Simulation summary

formula; case; method; remark; result
a-In–Ga–Zn–O with cation ratio In:Ga:Zn = 1:3:2; "O atom (bonded to 1 In and 2 Ga; 3.24 Å from the defect) at an O vacancy (charge 0; the missing O was bonded to 2 In and 1 Ga; nearest metals In at 1.6 Å, Ga at 1.9 Å, In at 2.0 Å, Ga at 3.2 Å and Ga at 3.2 Å)"; LAK on r²SCAN geometries; "such values missed their lab check; a learned potential made the glass"; quadrupole coupling C_Q of ¹⁷O 5.06 MHz
amorphous In-Ga-Zn oxide (In:Ga:Zn = 3:1:2); O atom (bonded to 1 In, 1 Ga and 1 Zn at 1.87 to 2.09 Å), defect-free, quenched sample 5; LAK on r²SCAN geometries; "such values missed their lab check; a learned potential made the glass"; quadrupole coupling C_Q of ¹⁷O 3.46 MHz
InGaZnO4 in a low-density amorphous state at 5.53 g/cm³; O atom (bonded to 1 In, 1 Ga and 1 Zn at 1.83 to 2.13 Å), defect-free, quenched sample 2; r2SCAN; "such values missed their lab check; a learned potential made the glass"; "quadrupole coupling C_Q of ¹⁷O 4.85 MHz; field-gradient asymmetry η 0.42"
a-GaZnO (Ga:Zn = 5:1); "O atom (bonded to 3 Ga; 3.76 Å from the defect) at an O vacancy holding two H (charge +2; as one H on metal and a hydroxyl; the missing O was bonded to 2 Ga and 2 Zn; nearest metals Ga at 1.8 Å, Zn at 2.2 Å, Ga at 2.3 Å, Zn at 2.5 Å and Ga at 3.2 Å)"; r2SCAN; "such values missed their lab check; a learned potential made the glass"; "quadrupole coupling C_Q of ¹⁷O 4.27 MHz; field-gradient asymmetry η 0.82"
a-In–Ga–Zn–O with cation ratio In:Ga:Zn = 4:1:1; "O atom (neighbours Ga at 1.92 Å (which has 6 O), Zn at 1.95 Å (4 O), In at 2.04 Å (6 O); 3.36 Å from the defect) at an O vacancy holding two H (charge 0; as two H on metals; the missing O was bonded to 3 In and 1 Zn; nearest metals In at 2.1 Å, In at 2.1 Å, In at 2.1 Å, In at 3.3 Å and In at 3.8 Å)"; r2SCAN; "such values missed their lab check; a learned potential made the glass; includes a lasting rearrangement of the glass; the sign means little, as η is near 1"; "quadrupole coupling C_Q of ¹⁷O 4.38 MHz; field-gradient asymmetry η 0.93"
a-InZnO (In:Zn = 5:1); "O atom (bonded to 4 In; 3.37 Å from the defect) at an O vacancy holding two H (charge +2; as one H on metal and a hydroxyl; the missing O was bonded to 3 In; nearest metals In at 2.1 Å, In at 2.1 Å, In at 2.3 Å, In at 3.4 Å and In at 3.6 Å)"; r2SCAN; "such values missed their lab check; a learned potential made the glass; includes a lasting rearrangement of the glass"; "quadrupole coupling C_Q of ¹⁷O -2.94 MHz; field-gradient asymmetry η 0.38"
a-In–Ga–Zn–O with cation ratio In:Ga:Zn = 5:1:3; "O atom (bonded to 3 In and 1 Zn; 2.68 Å from the defect) at an O vacancy holding one H (charge +1; as H on metal; the missing O was bonded to 3 In and 1 Zn; nearest metals Zn at 1.6 Å, In at 2.1 Å, In at 2.6 Å, Zn at 3.0 Å and In at 3.0 Å)"; HSE06 on r²SCAN geometries; "such values missed their lab check; a learned potential made the glass"; quadrupole coupling C_Q of ¹⁷O 1.82 MHz
a-In–Ga–Zn–O with cation ratio In:Ga:Zn = 2:1:2; O atom (bonded to 3 In and 1 Zn at 2.04 to 2.40 Å), defect-free, quenched sample 4; r2SCAN; "such values missed their lab check; a learned potential made the glass; the sign means little, as η is near 1"; "quadrupole coupling C_Q of ¹⁷O -3.32 MHz; field-gradient asymmetry η 0.91"
a-InZnO (In:Zn = 1:2); O atom (bonded to 1 In and 3 Zn at 1.93 to 2.16 Å), defect-free, quenched sample 1; r²SCAN with semicore states; "such values missed their lab check; a learned potential made the glass"; quadrupole coupling C_Q of ¹⁷O -2.31 MHz
a-GaZnO (Ga:Zn = 1:1); "O atom (bonded to 1 Ga and 3 Zn; to 4 Zn without the defect; 3.63 Å from the defect) at an O vacancy holding one H (charge +1; as H on metal; the missing O was bonded to 1 Ga and 3 Zn; nearest metals Zn at 1.7 Å, Zn at 1.8 Å, Zn at 2.6 Å, Ga at 3.2 Å and Ga at 3.2 Å)"; r2SCAN; "such values missed their lab check; a learned potential made the glass; includes a lasting rearrangement of the glass"; "quadrupole coupling C_Q of ¹⁷O 1.16 MHz; field-gradient asymmetry η 0.83"
a-InZnO (In:Zn = 1:1); "O atom (bonded to 2 In and 1 Zn; 2.74 Å from the defect) at an O vacancy holding two H (charge 0; as two H on metals; the missing O was bonded to 4 In; nearest metals In at 2.1 Å, In at 2.1 Å, In at 2.3 Å, In at 2.5 Å and In at 3.5 Å)"; HSE06 on r²SCAN geometries; "such values missed their lab check; a learned potential made the glass; includes a lasting rearrangement of the glass"; quadrupole coupling C_Q of ¹⁷O 5.66 MHz
a-In–Ga–Zn–O with cation ratio In:Ga:Zn = 3:2:1; "O atom (bonded to 1 In, 1 Ga and 1 Zn; 2.81 Å from the defect) at interstitial H (charge -1; as H on metal; nearest metals In at 1.9 Å, In at 1.9 Å, Zn at 2.7 Å, In at 3.2 Å and In at 3.3 Å)"; LAK on r²SCAN geometries; "such values missed their lab check; a learned potential made the glass; usually not the lowest form at this charge"; quadrupole coupling C_Q of ¹⁷O 4.21 MHz
a-In–Ga–Zn–O with cation ratio In:Ga:Zn = 2:2:1; "O atom (of a hydroxyl; neighbours Zn at 2.10 Å (which has 5 O), In at 2.23 Å (5 O), Ga at 2.30 Å (4 O); H at 0.970 Å; 0.97 Å from the defect) at interstitial H (charge -1; as a hydroxyl; nearest metals Zn at 2.5 Å, Ga at 2.5 Å, In at 2.7 Å, Ga at 2.8 Å and Ga at 2.8 Å)"; r2SCAN; "such values missed their lab check; a learned potential made the glass; metals trap two of the electrons, and in HSE06 such forms are almost never as stable as charge +1"; "quadrupole coupling C_Q of ¹⁷O -5.27 MHz; field-gradient asymmetry η 0.73"
a-In–Ga–Zn–O with cation ratio In:Ga:Zn = 1:3:6; "O atom (bonded to 1 Ga and 3 Zn; 2.99 Å from the defect) at an O vacancy (charge 0; the missing O was bonded to 1 Ga and 3 Zn; nearest metals Ga at 1.6 Å, Zn at 1.6 Å, Zn at 1.9 Å, Zn at 2.5 Å and Zn at 3.3 Å)"; HSE06 on r²SCAN geometries; "such values missed their lab check; a learned potential made the glass"; quadrupole coupling C_Q of ¹⁷O 3.81 MHz
amorphous In-Ga-Zn oxide (In:Ga:Zn = 3:1:1); "O atom (bonded to 3 In; 3.76 Å from the defect) at interstitial H (charge +1; as a hydroxyl; nearest metals In at 2.6 Å, In at 2.7 Å, Zn at 2.9 Å, In at 2.9 Å and In at 3.1 Å)"; LAK on r²SCAN geometries; "such values missed their lab check; a learned potential made the glass"; quadrupole coupling C_Q of ¹⁷O 4.47 MHz
a-In–Ga–Zn–O with cation ratio In:Ga:Zn = 2:3:1; O atom (bonded to 4 In at 2.12 to 2.45 Å), defect-free, quenched sample 2; LAK on r²SCAN geometries; "such values missed their lab check; a learned potential made the glass"; quadrupole coupling C_Q of ¹⁷O 2.73 MHz
amorphous In-Ga-Zn oxide (In:Ga:Zn = 1:1:2); "O atom (bonded to 1 Ga and 3 Zn; 3.40 Å from the defect) at interstitial H (charge +1; as a hydroxyl; nearest metals Ga at 2.5 Å, Zn at 2.6 Å, Zn at 2.6 Å, Ga at 2.7 Å and In at 2.7 Å)"; r2SCAN; "such values missed their lab check; a learned potential made the glass"; "quadrupole coupling C_Q of ¹⁷O -4.62 MHz; field-gradient asymmetry η 0.77"
a-InZnO (In:Zn = 1:3); "O atom (bonded to 4 Zn; 3.97 Å from the defect) at interstitial H (charge +1; as a hydroxyl; nearest metals Zn at 2.2 Å, Zn at 2.3 Å, In at 2.7 Å, In at 2.8 Å and Zn at 2.9 Å)"; HSE06 on r²SCAN geometries; "such values missed their lab check; a learned potential made the glass"; quadrupole coupling C_Q of ¹⁷O 1.76 MHz
a-In–Ga–Zn–O with cation ratio In:Ga:Zn = 2:1:1; O atom (bonded to 2 Ga and 2 Zn at 1.89 to 2.06 Å), defect-free, quenched sample 3; LAK on r²SCAN geometries; "such values missed their lab check; a learned potential made the glass; the sign means little, as η is near 1"; quadrupole coupling C_Q of ¹⁷O -1.95 MHz
amorphous In-Ga-Zn oxide (In:Ga:Zn = 1:1:4); "O atom (bonded to 1 In, 1 Ga and 2 Zn; 2.62 Å from the defect) at interstitial H (charge -1; as a hydroxyl; nearest metals Zn at 2.3 Å, In at 2.6 Å, Ga at 2.7 Å, In at 2.8 Å and Ga at 2.8 Å)"; r2SCAN; "such values missed their lab check; a learned potential made the glass; it may ionize in a larger cell; metals trap two of the electrons, and in HSE06 such forms are almost never as stable as charge +1"; "quadrupole coupling C_Q of ¹⁷O 2.21 MHz; field-gradient asymmetry η 0.75"
a-In–Ga–Zn–O with cation ratio In:Ga:Zn = 5:1:6; O atom (bonded to 3 In and 1 Zn at 2.01 to 2.32 Å), defect-free, quenched sample 4; LAK on r²SCAN geometries; "such values missed their lab check; a learned potential made the glass"; quadrupole coupling C_Q of ¹⁷O 3.56 MHz
a-GaZnO (Ga:Zn = 2:1); "O atom (bonded to 2 Ga and 1 Zn; 3.98 Å from the defect) at interstitial H (charge -1; as H on metal; nearest metals Zn at 1.6 Å, Zn at 1.7 Å, Zn at 2.4 Å, Zn at 2.8 Å and Ga at 3.5 Å)"; LAK on r²SCAN geometries; "such values missed their lab check; a learned potential made the glass; usually not the lowest form at this charge; includes a lasting rearrangement of the glass"; quadrupole coupling C_Q of ¹⁷O -4.33 MHz
Ga2O3 (amorphous); O atom (bonded to 3 Ga at 1.85 to 1.86 Å), defect-free, quenched sample 4; LAK on r²SCAN geometries; "such values missed their lab check; a learned potential made the glass"; quadrupole coupling C_Q of ¹⁷O 5.41 MHz
a-InGaO (In:Ga = 3:1); "O atom (bonded to 4 In; 3.16 Å from the defect) at an O vacancy holding one H (charge +1; as H on metal; the missing O was bonded to 2 In and 1 Ga; nearest metals Ga at 1.8 Å, In at 2.6 Å, In at 2.6 Å, Ga at 2.9 Å and In at 3.6 Å)"; LAK on r²SCAN geometries; "such values missed their lab check; a learned potential made the glass"; quadrupole coupling C_Q of ¹⁷O -3.60 MHz